| Compound | Symmetry | Case | Functional | Remark | Result |
|---|---|---|---|---|---|
| MgZn2S2Se | Imm2 | (100) surface, 3.9 Å film | DFT (r2SCAN) | - | ionization potential 6.38 eV |
| VWTaC3 (11-20) | P3m1 | d_slab = 9.2 Å | r²SCAN+SOC | - | surface energy 2.79 J/m² |
| Zr2S3Se | C2/m | P substituting for Se, 1 in 6 | HSE06+D3(BJ) | doubtful: it includes the strain energy of another functional's geometry | substitution energy 2.87 eV |
| TiSn3S6Se2 | R-3m | neutral Se-on-Sn antisite, 24-atom cell | DFT (LDA) | - | computed widest gap near the Fermi level 0.238 eV; computed gap between filled and empty levels 0.238 eV |
| LiYB4H16 | P-42m | - | HLE16 | - | computed widest gap near the Fermi level 6.012 eV; computed gap between filled and empty levels 6.012 eV |
| RbCrVCl6 | P312 | (11-20) surface, 12.4 Å film | DFT (r2SCAN) | - | largest spin moment on one atom 3.168 μB |
| Ru3Ir | Pmmn | (100) surface, 4.3 Å film | WC | doubtful: it includes the strain energy of another functional's geometry | surface energy 2.87 J/m² |
| La3Co2Si2N3 | I4/mmm | - | DFT (PBEsol) | - | elastic constant C33 306.9 GPa; elastic constant C44 74.59 GPa; Poisson's ratio (Hill average) 0.286; longitudinal speed of sound in a polycrystal 6.152 km/s; transverse speed of sound in a polycrystal 3.366 km/s; elastic Debye temperature 448.8 K |